First-principles data

Within PBEsol, ScAgIn₂ (Fm3̄m) is found to have a shear modulus (Hill average) of 16.73 GPa, a Young's modulus (Hill average) of 46.49 GPa, an elastic constant C11 of 88.26 GPa, an elastic constant C12 of 60.92 GPa, an elastic constant C44 of 19.15 GPa and a Poisson's ratio (Hill average) of 0.389.
NaAgGa2Te4 (I-4) (-0.75% biaxial strain in the (001) plane) was studied in r2SCAN, where its energy relative to the unstrained cell equals 0.336 meV/atom and its mean in-plane stress, positive in tension equals -0.226 GPa.